DFT results

crystal & case & theory & remark & result \\
\hline
reaction Ti(N(CH3)2)(Cp)* → Ti(N(CH3)2)* + (Cp)* on Al-terminated γ-TiAl(110) & - & harmonic transition-state theory on rev-vdW-DF2 & this method missed its lab check on barriers & log10 of the forward rate constant in s⁻¹ (200 °C) -7.7; log10 of the forward rate constant in s⁻¹ (300 °C) -3.9; log10 of the forward rate constant in s⁻¹ (400 °C) -1.3; log10 of the backward rate constant in s⁻¹ (300 °C, per site at unit coverages) 8.7 \\
CH₃NH₂(ads) → CH₂NH₂(ads) + H(ads) on the Ir(111) surface & - & harmonic transition-state theory on optB88-vdW//rev-vdW-DF2 & the same calculation in rev-vdW-DF2 missed its lab check on barriers & log10 of the forward rate constant in s⁻¹ (200 °C) 3.2; log10 of the forward rate constant in s⁻¹ (300 °C) 4.8; log10 of the forward rate constant in s⁻¹ (400 °C) 6.0; log10 of the backward rate constant in s⁻¹ (300 °C, per site at unit coverages) 3.6; log10 of the reaction probability per collision from the gas (300 °C) -0.1 \\
the reaction NiCl* → Ni* + Cl* on Si-terminated NiSi2(111) & - & harmonic transition-state theory on r2SCAN+rVV10//rev-vdW-DF2 & the same calculation in rev-vdW-DF2 missed its lab check on barriers & log10 of the forward rate constant in s⁻¹ (200 °C) -0.1; log10 of the forward rate constant in s⁻¹ (300 °C) 2.1; log10 of the forward rate constant in s⁻¹ (400 °C) 3.7; log10 of the backward rate constant in s⁻¹ (300 °C, per site at unit coverages) -0.1 \\
the reaction CH3O* → HCHO* + H* on Ru(10-15) & - & harmonic transition-state theory on rev-vdW-DF2 & this method missed its lab check on barriers & log10 of the forward rate constant in s⁻¹ (200 °C) 8.2; log10 of the forward rate constant in s⁻¹ (300 °C) 8.9; log10 of the forward rate constant in s⁻¹ (400 °C) 9.4; log10 of the backward rate constant in s⁻¹ (300 °C, per site at unit coverages) 7.1 \\
the reaction NH3* + Br* → NH2* + HBr* on Mo(110) precovered with 6.2 Br per nm² & 1.12 nm² cell & harmonic transition-state theory on r2SCAN+rVV10//rev-vdW-DF2 & the same calculation in rev-vdW-DF2 missed its lab check on clean surfaces' barriers; the barrier may be too high, as the path starts above the reactants' lowest state & log10 of the forward rate constant in s⁻¹ (200 °C, per site at unit coverages) -10.0; log10 of the forward rate constant in s⁻¹ (300 °C, per site at unit coverages) -5.9; log10 of the forward rate constant in s⁻¹ (400 °C, per site at unit coverages) -3.1; log10 of the backward rate constant in s⁻¹ (300 °C, per site at unit coverages) 8.3 \\
dissociation step NH₂NH(ad) → NH₂(ad) + NH(ad) on β-Mo₂N(001) with mixed Mo/N termination & - & harmonic transition-state theory on r2SCAN+rVV10//rev-vdW-DF2 & the same calculation in rev-vdW-DF2 missed its lab check on barriers & log10 of the forward rate constant in s⁻¹ (200 °C) 7.2; log10 of the forward rate constant in s⁻¹ (300 °C) 8.3; log10 of the forward rate constant in s⁻¹ (400 °C) 9.1; log10 of the backward rate constant in s⁻¹ (300 °C, per site at unit coverages) -9.0 \\
the reaction CH2C(O)CHC(CH2)O* + O* → CH2C(O)CHC(CH)O* + OH* on Rh(211) & - & harmonic transition-state theory on r2SCAN+rVV10//rev-vdW-DF2 & the same calculation in rev-vdW-DF2 missed its lab check on barriers; the slab's lower magnetic state isn't used & log10 of the forward rate constant in s⁻¹ (200 °C, per site at unit coverages) -1.5; log10 of the forward rate constant in s⁻¹ (300 °C, per site at unit coverages) 1.0; log10 of the forward rate constant in s⁻¹ (400 °C, per site at unit coverages) 2.7; log10 of the backward rate constant in s⁻¹ (300 °C, per site at unit coverages) -1.9 \\
the reaction Mo(cyclo[CCHCHCHCHCH])(C6H6)* → Mo(C6H6)* + cyclo[CCHCHCHCHCH]* on Si-terminated tetragonal MoSi2(112) & - & harmonic transition-state theory on r2SCAN+rVV10//rev-vdW-DF2 & the same calculation in rev-vdW-DF2 missed its lab check on barriers; the path may rise further; only an estimate, as no saddle converged & log10 of the forward rate constant in s⁻¹ (200 °C) 4.5; log10 of the forward rate constant in s⁻¹ (300 °C) 5.9; log10 of the forward rate constant in s⁻¹ (400 °C) 6.9; log10 of the backward rate constant in s⁻¹ (300 °C, per site at unit coverages) -7.6 \\
the reaction CH2CHCH* → CHCHCH* + H* on Co/Si-terminated CoSi2(110) & - & harmonic transition-state theory on RPBE//rev-vdW-DF2 & - & log10 of the forward rate constant in s⁻¹ (200 °C) 4.9; log10 of the forward rate constant in s⁻¹ (300 °C) 6.4; log10 of the forward rate constant in s⁻¹ (400 °C) 7.5; log10 of the backward rate constant in s⁻¹ (300 °C, per site at unit coverages) 3.4 \\
elementary step SiH₃CH₃* → CH₃* + SiH₃* on Si-terminated IrSi(011) (b < a < c setting) & - & harmonic transition-state theory on r2SCAN+rVV10//rev-vdW-DF2 & the same calculation in rev-vdW-DF2 missed its lab check on barriers; it probably has a faster way to split; further bonds break past the saddle & log10 of the forward rate constant in s⁻¹ (200 °C) -3.4; log10 of the forward rate constant in s⁻¹ (300 °C) -0.7; log10 of the forward rate constant in s⁻¹ (400 °C) 1.2; log10 of the backward rate constant in s⁻¹ (300 °C, per site at unit coverages) -15.4; log10 of the reaction probability per collision from the gas (300 °C) -11.9 \\
the reaction SiCl4* → SiCl3* + Cl* on Si-terminated C54-TiSi2(111) & - & harmonic transition-state theory on r2SCAN+rVV10//rev-vdW-DF2 & the same calculation in rev-vdW-DF2 missed its lab check on barriers & log10 of the forward rate constant in s⁻¹ (200 °C) 4.6; log10 of the forward rate constant in s⁻¹ (300 °C) 5.9; log10 of the forward rate constant in s⁻¹ (400 °C) 6.9; log10 of the backward rate constant in s⁻¹ (300 °C, per site at unit coverages) 0.5; log10 of the reaction probability per collision from the gas (300 °C) -6.7 \\
the reaction Al(CH3CH(CH2)CH3)(acac)* → Al(CH3CH(CH2)CH3)* + acac* on Al/Ir-terminated IrAl(110) & acac: acetylacetonate & harmonic transition-state theory on RPBE//rev-vdW-DF2 & the saddle has no imaginary mode on a rigid slab; the surface itself rearranges & log10 of the forward rate constant in s⁻¹ (200 °C) -0.1; log10 of the forward rate constant in s⁻¹ (300 °C) 2.2; log10 of the forward rate constant in s⁻¹ (400 °C) 3.8; log10 of the backward rate constant in s⁻¹ (300 °C, per site at unit coverages) 5.5 \\